Calculated properties

Br-covered Al(111) at a coverage of 1.2 Br atoms/nm², starting from the clean surface, reaction Br(g) → Br(surface), A = 0.83 nm² per surface cell by RPBE//r²SCAN+rVV10 (remark: r2SCAN+rVV10 missed its lab check) → average reaction energy from zero to this coverage -2.63 eV
initially clean Si(100)-p(2×2) with buckled dimers after adsorption of 5.1 F atoms per nm², reaction HF(g) → F(surface) + 1/2 H2(g), A = 1.18 nm² per surface cell by rev-vdW-DF2//r²SCAN+rVV10 (remark: r2SCAN+rVV10 missed its lab check on metals) → average reaction energy from zero to this coverage -1.88 eV
HF-exposed hydroxylated m-HfO2(001) (starting surface 7.6 bridging OH/nm², HF uptake 7.6 per nm²), reaction HF(g) → HF(surface, split or whole), A = 1.05 nm² per surface cell by rev-vdW-DF2//r²SCAN+rVV10 (remark: not checked against measurements; a rebuilt layer, which a real surface needn't reach) → average reaction energy from zero to this coverage -1.29 eV, interval-averaged reaction energy (coverage from 5.7/nm² to the current coverage) -1.08 eV
Br-covered Cu(100) at a coverage of 1.0 Br atoms/nm², starting from the clean surface, reaction 1/2 Br2(g) → Br(surface), A = 1.01 nm² per surface cell by RPBE//r²SCAN+rVV10 (remark: r2SCAN+rVV10 missed its lab check) → average reaction energy from zero to this coverage -1.52 eV